DFT results

Zr4C2SbS (space group P-6m2, hexagonal), hafnium-for-zirconium substitution (site 1 of 2), 1/16 substitution by MS-B86bl -> density of electronic states g(E) within roughly 0.4 eV on either side of the Fermi level 0.370 states/eV per atom
Nb2RhCo2 (space group P4/mbm, tetragonal), silver-for-rhodium substitution, 1/6 substitution by HSE -> density of electronic states g(E) within roughly 0.4 eV on either side of the Fermi level 0.362 states/eV per atom